First-principles data

Task: estimate the MACE-MPA-0 (machine-learned potential) result for Pt3GeO4 (Cm, monoclinic) (remark: doubtful: it includes the strain energy of another functional's geometry).
Answer: E_f -0.32 eV per atom

Q: What does DFT-LDA give for Sn3ZrS7Se (P3m1, trigonal) (remark: doubtful: it includes the strain energy of another functional's geometry)?
A: The E_f is -0.77 eV per atom.

Task: estimate the DFT (PBE) result for SnGeSi6 (Cm) (Cm order with 50% unlike pairs).
Answer: E_f 0.08 eV per atom

Q: What does DFT (PBE) give for Dy2O2Te (I4/mmm)?
A: The E_f is -2.82 eV per atom.